Q: What does r2SCAN give for β-Ga2O3 (C2/m) with 4.17% Si occupancy of the Ga sublattice (N_Si = 1.6×10²¹ cm⁻³) (periodic array of neutral dopants, site beside 4 O, at the undoped r2SCAN lattice, site symmetry m) (remark: not checked against measurements)?
A: The SOC-induced change in EF − E_CBM (undoped host, rigid-band approximation, same electron concentration) is 0.000 eV.

Task: estimate the RPBE-D3//r2SCAN+rVV10 result for MoF6 adsorbed on a β-Si3N4(0001) surface terminated with 6.0 NH2 nm⁻² and 6.0 NH nm⁻² (coverage 0.67 per nm², reacted: split into MoNH2F5 (with NH2 from the surface, unbound) and F (on Si), 1 Mo-F bond opened) (remark: not checked against measurements; other products may be lower).
Answer: reactive adsorption energy E_ads vs. gas-phase adsorbate (more negative = stronger binding) -1.39 eV

Q: What does LC-ωPBE-D3(BJ)/SMD//B3LYP-D4 with no outer waters give for the aqueous conversion of [Ti(C2H4NO2)(OH)3(H2O)] (distorted octahedral, singlet, ligand bound by 1 O on N and 1 carbonyl O, protonated at amide N) to [Ti(C2H4NO2)(OH)3] (trigonal bipyramidal, singlet, ligand bound by 1 O on N and 1 carbonyl O, protonated at amide N) (balanced by liquid water; ligand, in any protonation state: acetohydroxamate) (remark: not checked against measurements)?
A: The standard free energy change ΔG° at 25 °C is -6.8 kJ/mol.

Task: estimate the r2SCAN-D4//PBE0-D3(BJ) result for the gas-phase reaction Hf(OH)(OMe)3 → Hf(OH)(OMe)2 + OMe (remark: not checked against measurements).
Answer: DH_298 (bond dissociation enthalpy) 460.0 kJ/mol